Calculated properties

1. monoclinic RuBiSb (P2₁/c): r²SCAN mean atoms-in-molecules (AIM) charge on Ru -0.38 e, mean atoms-in-molecules (AIM) charge on Bi 0.24 e, mean atoms-in-molecules (AIM) charge on Sb 0.14 e
2. monoclinic Nd₃O₃(PO₄) (C2/m): r²SCAN mean atoms-in-molecules (AIM) charge on Nd 2.22 e, mean atoms-in-molecules (AIM) charge on P 3.86 e, mean atoms-in-molecules (AIM) charge on O -1.50 e
3. hexagonal Ni₃Ir (P6₃/mmc): r²SCAN mean atoms-in-molecules (AIM) charge on Ni 0.17 e, mean atoms-in-molecules (AIM) charge on Ir -0.51 e
4. Ca2BiF2 (I4/mmm): r²SCAN mean atoms-in-molecules (AIM) charge on Ca 1.56 e, mean atoms-in-molecules (AIM) charge on Bi -1.38 e, mean atoms-in-molecules (AIM) charge on F -0.87 e